r2SCAN shifted to the HSE06 gap predicts that monoclinic YCuTeS [#14] has a refractive index at long wavelengths of 3.25, an electronic permittivity of 10.6, a refractive index at 589 nm of 3.82, a birefringence at long wavelengths of 0.214, a birefringence at 589 nm of 0.387 and an onset of direct absorption at 1 per μm of 1.14 eV.